Computed values

Compound & Space group & System & Method & Remark & Result \\
\hline
NiRuGeSi & P2$_1$, no. 4 & - & SevenNet-l3i5 (machine-learned potential) & - & lowest optical phonon frequency at Γ (imaginary shown as negative) 102.2 cm^-1 \\
Pb2SSe & R-3m & (11-20) surface, 8.6 Å film & DFT-PBEsol & - & E$_{vac}$ − E$_{CBM}$ 3.48 eV \\
SiGe$_3$ & P$\bar{4}$m2, no. 115 & - & DFT-PBE & - & ρ 4.444 g/cm^3; average nearest-neighbour interatomic distance 2.452 angstrom; mean nearest-neighbour (NN) distance of silicon for a coordination number of 4 2.442 angstrom; mean nearest-neighbour (NN) distance of germanium for a coordination number of 4 2.469 angstrom \\
CoRu & R-3m & (11-20) surface, 9.0 Å film & DFT-PBEsol & - & γ$_{surf}$ 3.01 J m-2 \\
ZnSn$_3$O$_4$ & Amm2, no. 38 & two-dimensional (2D) nanosheet, 1 layer & PBE+D3(BJ) & - & average nearest-neighbour interatomic distance 2.106 angstrom; distance between the outermost atomic planes 2.406 angstrom; cell parameter a 4.056 angstrom; b lattice parameter 7.329 angstrom \\
KNaTeO3 & P3 & - & DFT-r2SCAN & - & hole effective mass (harmonic mean over directions) 1.976 m_0 \\
Rb$_{2}$TaNbO$_{6}$ & I4mm & - & SCAN & doubtful: it includes the strain energy of another functional's geometry & E$_{form}$ -2.75 eV per atom \\
BiClF2 & P4/mmm & - & DFT-PBEsol & doubtful: the cell and its end members may not have kept one structure & ΔH$_{mix}$ relative to BiF$_3$ (Pm$\bar{3}$m) and BiCl$_3$ (Pm$\bar{3}$m) 1.891 meV per atom \\